{"compound": "Ba2NiZn", "space_group": "R3m, #160", "system": "double counting: fixed, bands: r2scan, kelvin: 600", "method": "r2SCAN+DMFT at 600 K with a fixed double counting", "magnetic ions' share of the states at the poorer edge of the gap by DMFT, taken as 0 if there is no gap or a wide band sets it [%]": 0.00}
{"compound": "TlSe-type GaInTe2", "space_group": "I4/mcm, #140", "method": "DFT (r2SCAN)", "energy of formation [eV per atom]": -0.36}
{"compound": "O9Sr3Y4", "space_group": "R32, #155", "method": "hybrid DFT (HSE06)", "theoretical band gap [eV]": 4.98}
{"compound": "HfO6V2", "space_group": "C2/m, #12", "method": "spin-polarised G₀W₀@HSE06 (with PBEsol+U's spin-orbit coupling added)", "splitting of the conduction edge between the spins by G0W0 from HSE06 with spin-orbit coupling [eV]": 0.00, "band gap by G0W0 from HSE06 with spin-orbit coupling [eV]": 3.40, "margin from the conduction edge up to the lowest empty d level by G0W0 from HSE06 with spin-orbit coupling [eV]": 0.00}
{"compound": "CoHPO3·H2O", "space_group": "Pca21, #29", "method": "r2SCAN+U+rVV10", "shear modulus [GPa]": 27, "Young's modulus [GPa]": 70}
{"compound": "Cr3NbS8", "space_group": "R-3m, #166", "method": "DFT (r2SCAN)", "density [g/cm³]": 3.71, "energy above competing phases [meV/atom]": 111, "cohesive energy [eV/atom]": 4.24, "states at Fermi level [per eV per atom]": 0.55}
{"compound": "Bi2(SeO3)2(SeO4)", "space_group": "C2/c", "system": "(31-1) surface", "method": "r2SCAN+rVV10", "remark": "perhaps lowered by a distortion", "surface energy [J/m²]": 0.44}
{"compound": "AuFePd6(113) surface", "space_group": "P4/mmm, #123", "method": "DFT (r2SCAN)", "surface energy [J/m²]": 1.58}
{"compound": "Ca2(CN2)I2", "space_group": "C2/m", "method": "diffusion Monte Carlo on cohesion (with LDA's fixed nodes, against r2SCAN+rVV10)", "correction by diffusion Monte Carlo to the cohesive energy [eV per atom]": -0.17}
{"compound": "N6Nb5", "space_group": "P63/mcm, #193", "method": "PBEsol+DMFT at 600 K, paramagnetic", "mass enhancement by DMFT": 1.10, "electronic heat capacity coefficient γ by DMFT, per formula unit [mJ/(mol K²)]": 11.8, "instantaneous local moment by DMFT [μB]": 1.57, "lasting local moment by DMFT [μB]": 0.11, "paramagnet's gap by DMFT [eV]": 0.0}
{"compound": "B2 MgSc", "space_group": "Pm-3m, #221", "method": "DFT (r2SCAN)", "bulk modulus [GPa]": 52}
{"compound": "S4Zr3", "space_group": "Amm2, #38", "method": "DFT (r2SCAN)", "density [g/cm³]": 4.77, "cohesive energy [eV/atom]": 5.96, "states at Fermi level [per eV per atom]": 0.348}
{"compound": "AcNbO4", "space_group": "I41/a", "method": "hybrid DFT (HSE06)", "theoretical band gap [eV]": 6.05}
{"compound": "AcFeO3", "space_group": "Pm-3m", "method": "r2SCAN+U", "bulk modulus [GPa]": 184}
{"compound": "F6K2MnNa", "space_group": "I4/mmm, #139", "method": "r2SCAN+U", "remark": "the magnetic order is undecided", "largest atomic moment [μB]": 3.29, "magnetisation [T]": 0.33, "lead of parallel spins over the best other order [meV per magnetic atom]": 0.0}
{"compound": "GeHfOs(20-21) surface", "space_group": "P-62m, #189", "method": "DFT (r2SCAN)", "surface energy [J/m²]": 2.01}
{"compound": "Ag2HfO6Te", "space_group": "R3, #146", "method": "DFT (r2SCAN)", "density [g/cm³]": 7.37, "energy above competing phases [meV/atom]": 42, "cohesive energy [eV/atom]": 4.72}
{"compound": "Al3Fe4Ti2", "space_group": "P-3m1, #164", "method": "DFT (r2SCAN)", "remark": "the magnetic order is undecided", "net moment [μB per atom]": 0.11}
{"compound": "spinel CdFe2O4", "space_group": "Fd-3m, #227", "method": "r2SCAN+U", "net moment [μB per atom]": 0.00}
{"compound": "BiLaSn(111) surface", "space_group": "Cmcm, #63", "method": "r2SCAN+rVV10", "work function [eV]": 3.79}
{"compound": "OPb", "space_group": "P4/nmm, #129", "method": "DFT (r2SCAN)", "theoretical band gap [eV]": 1.84, "experiment": "band gap = 1.9 eV (tetragonal, indirect)"}
{"compound": "BeSe4Zn3", "space_group": "P-43m, #215", "method": "r2SCAN+rVV10", "net moment [μB per atom]": 0.00}
{"compound": "C2CuK2O6", "space_group": "Fdd2, #43", "method": "r2SCAN+rVV10", "shear modulus [GPa]": 16, "Young's modulus [GPa]": 43}
{"compound": "KS2Sb", "space_group": "C2/c, #15", "method": "the RPA on the volume (on r2SCAN's orbitals)", "volume by the RPA [Å³ per atom]": 28.55}